compound	space group	method	result
Ag2CuAl	P2/m	hybrid DFT (HSE06)	ΔH_f -0.03 eV/atom
Cs2Rb3KAt6	Cm	optB88-vdW	harmonic average of the effective mass of holes over crystal directions 0.926 m_0; enthalpy of mixing ΔH_mix from the P-3m1 end members CsK2At3 and CsRb2At3 1.028 meV atom⁻¹